Calculated properties

| compound | theory | remark | binding energy at the most stable site, relative to the free atom (positive = bound) [eV] | penetration transition-state energy vs. free atom [eV] | ΔE at the most stable site, relative to an adatom on the defect-free sheet [eV] | energy of the penetration transition state referenced to the adatom on the pristine sheet [eV] |
|---|---|---|---|---|---|---|
| one Li atom on substrate-free monolayer 1H-WS2 with an isolated O_S point defect in the top S sublayer | RPBE on r²SCAN+rVV10 geometries | the same calculation in r2SCAN+rVV10 missed its lab check | 1.29 | 4.07 | -0.34 | 5.02 |